Computed values

M-phase (P21/c) ZrO₂ (1̄11) film with 5 layers of metal ions and vacuum on both sides, 2 H₂O adsorbed on each surface per 44 Å² cell | r2SCAN+rVV10 (remark: not checked against measurements) | excess energy over the bulk monoclinic (P21/c) polymorph and free H₂O molecules at 0 K 89.6 meV per cation
a free-standing (001) film of 6 cation layers cut from non-polar orthorhombic (Pbcn) HfO2, indexed on a 4.9 × 5.7 × 5.2 Å cell, with 1 H2O taken up on each face per 28 Å² cell | r2SCAN on r2SCAN+rVV10 geometries (remark: not checked against measurements) | excess energy over the bulk monoclinic (P21/c) polymorph and free H₂O molecules at 0 K 311.7 meV per cation | energy of the parent bulk crystal relative to the bulk monoclinic (P21/c) phase 92.7 meV per cation
unsupported (100) nanosheet comprising 8 cationic layers of orthorhombic Pca21-Hf₀.₅Zr₀.₅O₂, P ∥ c, alternating Hf/Zr planes, 2 H₂O(ads)/26 Å² on each face | PBEsol on r2SCAN+rVV10 geometries (remark: not checked against measurements) | excess energy over the bulk monoclinic (P21/c) polymorph and free H₂O molecules at 0 K 18.8 meV per cation | energy of the parent bulk crystal relative to the bulk monoclinic (P21/c) phase 55.2 meV per cation